Computed values

BuOH adsorbed on amorphous SiO2 with 4.1 Si-CH3 per nm², coverage 0.69 per nm², intact by rev-vdW-DF2//r²SCAN+rVV10 (remark: not checked against measurements; one small patch, and a learned potential made the glass) -> adsorbate binding energy E$_b$ (more negative = stronger binding) -0.58 eV